Simulation summary

Calculations on SrSnS₃ (strontium tin sulfide) [No. 12] with DFT (PBEsol) yield a hole mass (harmonic mean over directions) of 0.603 m_e.

With HSE06 hybrid DFT, we obtain for In2Ga3As4P [Cm] a hole mass (harmonic mean over directions) of 0.132 m_e and an energy of mixing from Ga5As4P and In5As4P in the Imm2 structure of 18.08 meV/atom.

With mBEEF, we obtain for FrTl₂NbSe₂S₂ [No. 42] a hole mass (harmonic mean over directions) of 0.751 m_e and an energy of mixing from FrTl2NbS4 and FrTl2NbSe4 in the I-42m structure of -8.892 meV/atom.

Calculations on RbKAuAs [P21/m] with r2SCAN meta-GGA (remark: doubtful) yield a hole mass (harmonic mean over directions) of 1.780 m_e.

Calculations on Sr₂HFCl₂ [No. 115] with HSE06 hybrid DFT (remark: doubtful) yield a hole mass (harmonic mean over directions) of 2.362 m_e.

Calculations on BaCaPCl [No. 160] with r2SCAN meta-GGA (remark: doubtful) yield a hole mass (harmonic mean over directions) of 1.007 m_e.

Calculations on ZnCdO₄ (zinc cadmium oxide) [No. 14] with r2SCAN meta-GGA yield a hole mass (harmonic mean over directions) of 1.159 m_e, a highest zone-centre vibration of the computed cell of 869.5 cm⁻¹ and an energy of mixing from ZnO2 and CdO2 in the Pa-3 structure of 25.58 meV/atom.

Calculations on NaRhS2 [R-3m] with BLYP yield a hole mass (harmonic mean over directions) of 1.423 m_e.

Calculations on Mg2ZnCd2S2Te3 [Cm] with r²SCAN+D3(BJ)-ATM yield a hole mass (harmonic mean over directions) of 0.531 m_e.

Calculations on Cd2HgSSe2 [P3m1] with HLE17 yield a hole mass (harmonic mean over directions) of 0.264 m_e.

With PBEsol+SOC, we obtain for TiRhAs (titanium rhodium arsenide) [No. 216] a hole mass (harmonic mean over directions) of 0.585 m_e.

With HSE06 hybrid DFT, we obtain for AuCuInGaSe4 [I-4] a hole mass (harmonic mean over directions) of 0.178 m_e.